First-principles data

Crystal; Space group; Functional; Result
C3H10CaCl2N2O4; P-1; r2SCAN+rVV10; bulk modulus B 21 GPa
Sn2PtNiTi2; Pm; r2SCAN; "B/G 2.11; vl 5.15 km/s; sound velocity vT (shear mode) 2.78 km/s; average speed of sound 3.10 km/s; θD 349 K; κ_min 0.85 W/m-K"
CsSbH2Br8; P-1; r2SCAN+rVV10; "avg. Bader charge (Cs) 0.88 e; avg. Bader charge (Sb) 1.84 e; avg. Bader charge (H) 0.22 e; avg. Bader charge (Br) -0.39 e"
gallium bismuthide (GaBi); P4/nmm; r2SCAN+rVV10; "Bi quadrupolar coupling constant CQ (absolute value) 242 MHz; highest Bi NQR frequency 40.4 MHz"